## aqueous cleavage of the Si-O bond of Si(OH)2-O in the ring Si(OH)2O(SiH2O)3 (a cluster model of SiO2) by H3PO4, associative pathway, 3 additional explicit waters, etchant concentration 1 mol/L
ωB97M-V/SMD//B3LYP-D4 results
remark: this method missed its lab check; the change with temperature is unreliable
activation free energy at 80 °C (largest rise from the reactants or any earlier minimum): 85.5 kJ/mol
log10 of the Eyring rate constant per bond (s⁻¹) at 80 °C and 1 M etchant: 0.2
activation free energy at 160 °C (largest rise from the reactants or any earlier minimum): 104.3 kJ/mol
log10 of the Eyring rate constant per bond (s⁻¹) at 160 °C and 1 M etchant: 0.4

## the aqueous oxidation of the Si-H bond of SiH2(SiH3)-H (a cluster model of silicon) by peracetic acid, 3 further explicit waters, etchant at 1 mol/L, multistep oxidation
ωB97M-V/SMD//B3LYP-D4 results
remark: this method missed its lab check; the change with temperature is unreliable
activation free energy at 80 °C (largest rise from the reactants or any earlier minimum): 151.4 kJ/mol
log10 of the Eyring rate constant per bond (s⁻¹) at 80 °C and 1 M etchant: -9.5

## breaking of the germanium–silicon bond of Ge(OSiH3)2(SiH3)-SiH3, a cluster mimicking SiGe covered by its native oxide, by the OH⁻ ion in water, associative pathway, 3 additional explicit waters, etchant concentration 1 mol/L
ωB97M-V/SMD//B3LYP-D4 results
remark: this method missed its lab check; the change with temperature is unreliable; rough, as its top isn't a saddle; ωB97M-V's barriers for Ge and SiGe are far above those from measured etch rates
activation free energy at 80 °C (largest rise from the reactants or any earlier minimum): 79.4 kJ/mol
log10 of the Eyring rate constant per bond (s⁻¹) at 80 °C and 1 M etchant: 1.1

## the aqueous oxidation of the Ge-Si bond of Ge(GeH3)(SiH3)(OH)-SiH3 (a cluster model of SiGe) by HO2⁻, 3 further explicit waters, etchant at 1 mol/L, multistep oxidation
ωB97M-V/SMD//B3LYP-D4 results
remark: this method missed its lab check; the change with temperature is unreliable; ωB97M-V's barriers for Ge and SiGe are far above those from measured etch rates
activation free energy at 80 °C (largest rise from the reactants or any earlier minimum): 44.8 kJ/mol
log10 of the Eyring rate constant per bond (s⁻¹) at 80 °C and 1 M etchant: 6.2

## wet-etch step in which aqueous OH⁻ breaks the Si-Sn bond of the SiGeSn cluster model SiH2(OH)-SnH3, associative pathway, 3 additional explicit waters, etchant concentration 1 mol/L
ωB97M-V/SMD//B3LYP-D4 results
remark: this method missed its lab check; the change with temperature is unreliable
activation free energy at 80 °C (largest rise from the reactants or any earlier minimum): 55.0 kJ/mol
log10 of the Eyring rate constant per bond (s⁻¹) at 80 °C and 1 M etchant: 4.7

## wet-etch step in which aqueous HF2⁻ breaks the Ta-O bond of the Ta2O5 cluster model TaO(OH)2-OTaO(OH)2, with 3 extra explicit water molecules and 1 M etchant, route where the new group first attaches to the metal
ωB97M-V/SMD//B3LYP-D4 results
remark: this method missed its lab check; the change with temperature is unreliable; rough, as its top isn't a saddle; the metal has fewer neighbors than in many solids, so may react far more easily than its film; the metal may hold too few waters; ωB97M-V's barriers on metals are below measured ones; forms with a further bridge, which can be much lower, were left out
activation free energy at 80 °C (largest rise from the reactants or any earlier minimum): 88.1 kJ/mol
log10 of the Eyring rate constant per bond (s⁻¹) at 80 °C and 1 M etchant: -0.2

## the aqueous cleavage of the Si-H bond of SiH(SiH3)2-H (a cluster model of silicon) by water (helped by ethylenediamine), 3 further explicit waters, etchant at 1 mol/L, associative path
ωB97M-V/SMD//B3LYP-D4 results
remark: this method missed its lab check; the change with temperature is unreliable
activation free energy at 80 °C (largest rise from the reactants or any earlier minimum): 94.7 kJ/mol
log10 of the Eyring rate constant per bond (s⁻¹) at 80 °C and 1 M etchant: -1.1

## the aqueous cleavage of the Si-N bond of Si(OH)3-NH2 (a cluster model of silicon nitride) by H2F3⁻, 3 further explicit waters, etchant at 1 mol/L, associative path
ωB97M-V/SMD//B3LYP-D4 results
remark: this method missed its lab check; the change with temperature is unreliable; ωB97M-V's Si-N barriers are far below those from measured etch rates
activation free energy at 80 °C (largest rise from the reactants or any earlier minimum): 27.2 kJ/mol
log10 of the Eyring rate constant per bond (s⁻¹) at 80 °C and 1 M etchant: 8.8

## attack of HF(aq) that breaks the Si–N bond of Si(NHSiH3)(NH2)2-NH2 (a cluster representing silicon nitride), associative pathway, 3 additional explicit waters, etchant concentration 1 mol/L
ωB97M-V/SMD//B3LYP-D4 results
remark: this method missed its lab check; the change with temperature is unreliable; ωB97M-V's Si-N barriers are far below those from measured etch rates
activation free energy at 80 °C (largest rise from the reactants or any earlier minimum): 17.1 kJ/mol
log10 of the Eyring rate constant per bond (s⁻¹) at 80 °C and 1 M etchant: 10.3

## Si-H oxidation of SiHF2-H by H2O2(aq), stepwise oxidation mechanism, 3 additional explicit waters, etchant concentration 1 mol/L
ωB97M-V/SMD//B3LYP-D4 results
remark: this method missed its lab check; the change with temperature is unreliable
activation free energy at 80 °C (largest rise from the reactants or any earlier minimum): 94.2 kJ/mol
log10 of the Eyring rate constant per bond (s⁻¹) at 80 °C and 1 M etchant: -1.1

## aqueous Si-O bond rupture in the Si(NHSiH3)(OSiH3)(OH)-OSiH3 cluster model of Si oxynitride with H3PO4 as the etching species, associative pathway, 3 additional explicit waters, etchant concentration 1 mol/L
ωB97M-V/SMD//B3LYP-D4 results
remark: this method missed its lab check; the change with temperature is unreliable
activation free energy at 80 °C (largest rise from the reactants or any earlier minimum): 79.0 kJ/mol
log10 of the Eyring rate constant per bond (s⁻¹) at 80 °C and 1 M etchant: 1.2
activation free energy at 160 °C (largest rise from the reactants or any earlier minimum): 98.0 kJ/mol
log10 of the Eyring rate constant per bond (s⁻¹) at 160 °C and 1 M etchant: 1.1

## aqueous Si-O bond rupture in the Si(NH2)(OH)2-OSiH3 cluster model of Si oxynitride with H3PO4 as the etching species, associative pathway, 3 additional explicit waters, etchant concentration 1 mol/L
ωB97M-V/SMD//B3LYP-D4 results
remark: this method missed its lab check; the change with temperature is unreliable; probably overstates the barrier, as another protonated group would leave first
activation free energy at 80 °C (largest rise from the reactants or any earlier minimum): 67.6 kJ/mol
log10 of the Eyring rate constant per bond (s⁻¹) at 80 °C and 1 M etchant: 2.9
activation free energy at 160 °C (largest rise from the reactants or any earlier minimum): 68.0 kJ/mol
log10 of the Eyring rate constant per bond (s⁻¹) at 160 °C and 1 M etchant: 4.8

## splitting of the silicon model compound SiF3-SiH3 at the Si-Si bond by the OH⁻ anion in water, associative pathway, 3 additional explicit waters, etchant concentration 1 mol/L
ωB97M-V/SMD//B3LYP-D4 results
remark: this method missed its lab check; the change with temperature is unreliable
activation free energy at 80 °C (largest rise from the reactants or any earlier minimum): 72.5 kJ/mol
log10 of the Eyring rate constant per bond (s⁻¹) at 80 °C and 1 M etchant: 2.1

## Al-N bond breaking by HF(aq) in AlN modeled as an Al(OH)2(H2O)-NHAl(OH)2(H2O) cluster, with 3 extra explicit water molecules and 1 M etchant, route where the new group first attaches to the metal
ωB97M-V/SMD//B3LYP-D4 results
remark: this method missed its lab check; the change with temperature is unreliable; the metal has fewer neighbors than in many solids, so may react far more easily than its film; the metal may hold too few waters; ωB97M-V's barriers on metals are below measured ones; forms with a further bridge, which can be much lower, were left out
activation free energy at 80 °C (largest rise from the reactants or any earlier minimum): 46.2 kJ/mol
log10 of the Eyring rate constant per bond (s⁻¹) at 80 °C and 1 M etchant: 6.0

## Ga-O cleavage by H3PO4(aq) in a model of Ga silicate (cluster: [Ga(OH)3-OSi(OH)3]⁻), with 3 extra explicit water molecules and 1 M etchant, route where the new group first attaches to the metal
ωB97M-V/SMD//B3LYP-D4 results
remark: this method missed its lab check; the change with temperature is unreliable; the metal has fewer neighbors than in many solids, so may react far more easily than its film; the metal may hold too few waters; ωB97M-V's barriers on metals are below measured ones; forms with a further bridge, which can be much lower, were left out
activation free energy at 80 °C (largest rise from the reactants or any earlier minimum): 31.3 kJ/mol
log10 of the Eyring rate constant per bond (s⁻¹) at 80 °C and 1 M etchant: 8.2
activation free energy at 160 °C (largest rise from the reactants or any earlier minimum): 36.7 kJ/mol
log10 of the Eyring rate constant per bond (s⁻¹) at 160 °C and 1 M etchant: 8.5

## aqueous cleavage of the Si-O bond of Si(OH)2(O⁻)-OSiH3 (a cluster model of SiO2 in an alkali) by water (helped by H3PO4), associative pathway, 3 additional explicit waters, etchant concentration 1 mol/L
ωB97M-V/SMD//B3LYP-D4 results
remark: this method missed its lab check; the change with temperature is unreliable
activation free energy at 80 °C (largest rise from the reactants or any earlier minimum): 57.3 kJ/mol
log10 of the Eyring rate constant per bond (s⁻¹) at 80 °C and 1 M etchant: 4.4
activation free energy at 160 °C (largest rise from the reactants or any earlier minimum): 58.2 kJ/mol
log10 of the Eyring rate constant per bond (s⁻¹) at 160 °C and 1 M etchant: 5.9

## germanium Ge-Ge bond oxidation (aqueous, oxidizer H2O2, cluster model Ge(GeH3)2(OH)-GeH3), concerted oxidation with 3 additional explicit waters, etchant concentration 1 mol L⁻¹
ωB97M-V/SMD//B3LYP-D4 results
remark: this method missed its lab check; the change with temperature is unreliable; B3LYP-D4 and ωB97M-V disagree, so the saddle may be misplaced; probably too high, as this functional overestimates saddles with a long O-O bond; ωB97M-V's barriers for Ge and SiGe are far above those from measured etch rates
activation free energy at 80 °C (largest rise from the reactants or any earlier minimum): 170.9 kJ/mol
log10 of the Eyring rate constant per bond (s⁻¹) at 80 °C and 1 M etchant: -12.4

## the aqueous cleavage of the Si-N bond of Si(NH2)3-NHSiH3 (a cluster model of silicon nitride) by HF2⁻ with NH4⁺, 3 further explicit waters, etchant at 1 mol/L, its parts already together, associative path
ωB97M-V/SMD//B3LYP-D4 results
remark: this method missed its lab check; the change with temperature is unreliable; probably overstates the barrier, as another protonated group would leave first; ωB97M-V's Si-N barriers are far below those from measured etch rates
Gibbs free energy of activation ΔG‡ at 80 °C for the greatest climb from the reactants or any previously reached minimum (whether or not on the path): 43.1 kJ/mol
log10 k (Eyring, per bond, k in s⁻¹, 80 °C, 1 M preassociated etchant): 6.5

## the aqueous cleavage of the Si-H bond of Si(OSiH3)2(SiH3)-H (a cluster model of silicon's native oxide) by OH⁻, 3 further explicit waters, etchant at 1 mol/L, associative path
ωB97M-V/SMD//B3LYP-D4 results
remark: this method missed its lab check; the change with temperature is unreliable
activation free energy at 80 °C (largest rise from the reactants or any earlier minimum): 48.4 kJ/mol
log10 of the Eyring rate constant per bond (s⁻¹) at 80 °C and 1 M etchant: 5.7

## the aqueous cleavage of the Zr-N bond of ZrF3-NHZr(OH)3 (a cluster model of the oxidised surface of a nitride of Zr) by HCl, 3 further explicit waters, etchant at 1 mol/L, its parts already together, a path on which the metal first binds the new group
ωB97M-V/SMD//B3LYP-D4 results
remark: this method missed its lab check; the change with temperature is unreliable; the metal has fewer neighbors than in many solids, so may react far more easily than its film; the metal may hold too few waters; ωB97M-V's barriers on metals are below measured ones; forms with a further bridge, which can be much lower, were left out
activation free energy at 80 °C (largest rise from the reactants or any earlier minimum): 63.4 kJ/mol
log10 k (Eyring, per bond, k in s⁻¹, 80 °C, 1 M preassociated etchant): 3.5

## SiF2-Si + HF reaction in water (Si–Si cleavage, (100)-like edge of the H-capped Si10 cage), associative pathway, 3 additional explicit waters, etchant concentration 1 mol/L
ωB97M-V/SMD//B3LYP-D4 results
remark: this method missed its lab check; the change with temperature is unreliable; B3LYP-D4 and ωB97M-V disagree, so the saddle may be misplaced
activation free energy at 80 °C (largest rise from the reactants or any earlier minimum): 67.9 kJ/mol
log10 of the Eyring rate constant per bond (s⁻¹) at 80 °C and 1 M etchant: 2.8

## Si-F cleavage by H3PO4(aq) in SiF3-F, associative pathway, 3 additional explicit waters, etchant concentration 1 mol/L
ωB97M-V/SMD//B3LYP-D4 results
remark: this method missed its lab check; the change with temperature is unreliable
activation free energy at 80 °C (largest rise from the reactants or any earlier minimum): 56.8 kJ/mol
log10 of the Eyring rate constant per bond (s⁻¹) at 80 °C and 1 M etchant: 4.5
activation free energy at 160 °C (largest rise from the reactants or any earlier minimum): 62.9 kJ/mol
log10 of the Eyring rate constant per bond (s⁻¹) at 160 °C and 1 M etchant: 5.4

## aqueous GeF3-H + HF2⁻ reaction (Ge-H bond broken), associative pathway, 3 additional explicit waters, etchant concentration 1 mol/L
ωB97M-V/SMD//B3LYP-D4 results
remark: this method missed its lab check; the change with temperature is unreliable; ωB97M-V's barriers for Ge and SiGe are far above those from measured etch rates
activation free energy at 80 °C (largest rise from the reactants or any earlier minimum): 57.2 kJ/mol
log10 of the Eyring rate constant per bond (s⁻¹) at 80 °C and 1 M etchant: 4.4

## aqueous cleavage of the Ge-S bond of Ge(OH)3-SGeH3 (a cluster model of sulfur-passivated germanium) by HCl, 3 extra explicit H2O, [preassociated etchant] = 1 M, associative mechanism
ωB97M-V/SMD//B3LYP-D4 results
remark: this method missed its lab check; the change with temperature is unreliable
activation free energy at 80 °C (largest rise from the reactants or any earlier minimum): 84.4 kJ/mol
log10 k (Eyring, per bond, k in s⁻¹, 80 °C, 1 M preassociated etchant): 0.4